DFT results

Within r2SCAN molecular dynamics, the recoil ejection of AsCl from the surface of Cl-modified GaAs(110) (1.5 Cl nm⁻² added to the bare surface) (single trajectory, recoil energy 6.19 eV, whole AsCl group kicked along the outward surface normal, 3 As–Ga bonds to the surface, group's As atom 1.99 Å below the topmost atom, 1.35 nm² cell, 0 K) is found to have a maximum slab-atom displacement d_max as the AsCl clears the surface of 1.18 Å.